Calculated properties

crystal & system & functional & remark & W 4f7/2 core-level binding energy relative to E_F (calibrated against one experimental peak) [eV] & E_B(W 4f7/2) − E_B(substrate W 4f7/2) [eV] \\
\hline
bare W(110) & surface W atom (bonded to 10 W, and to C of the adsorbate; level with the adsorbate-free surface's top heavy atom; one of 2 alike) beside the adsorbed product of the step RuCp2 → Ru(C5H5)* + C5H5*, coverage 0.88 per nm² & RPBE ΔSCF on r2SCAN+rVV10 geometries & its lab check passed, but had no case like this; the product may have lower forms & 31.11 & -0.28 \\